DFT results

According to PBEsol, a thin (11-20)-oriented layer of BaMoF6 (about 11 Å thick (on the ordered crystal's own axes), with Br for the outermost F) (remark: doubtful) has a largest on-site spin moment of 1.407 μB.
According to PBEsol, Fe5Pt2Ni5 (C2/m) has an E_form of -0.08 eV atom⁻¹.